compound  symmetry  system  theory  remark  result
ErNi4B  P6/mmm  (10-11) surface, ending in Ni over Ni and 2 Ni and, on the other side, ending in Er over Ni  r²SCAN  -  mean E<sub>surf</sub> 2.27 J m-2; tensile surface stress averaged over both faces and all in-plane directions 1.6 N/m
3C-silicon carbide  -  interstitial B diffusion, q=+1  r²SCAN  The lowest form's or the saddle's largest moves, in the smaller cell and then in HSE06, add up to over 0.8 Å, so HSE06's value is less sure; this method missed its lab check  migration energy barrier for 3D percolation 1.03 eV
Ba3 Lu4 O9  R32, no. 155  Zr substitutional on Lu, 6c site (0, 0, 0.28)  r²SCAN with HSE06 band edges  The perfect crystal gains by a distortion that a defect or a carrier set off in another calculation, so it is probably unstable at 0 K, and these numbers are for the undistorted form  spectral width of the emission at T = 300 K (h⁺ capture, initial q = 0) 0.47 eV
stannite copper zinc silicon sulfide  I-42m, no. 121  missing Cu atom  DD-RSH-CAM  -  (0/−) level relative to the valence band maximum 0.72 eV; (0/−) level's depth below the conduction band minimum 2.46 eV